{"formula": "Sb8Te3", "sg": "C2/m", "xc": "rev-vdW-DF2", "atomic volume [Å³ per atom]": 31.8}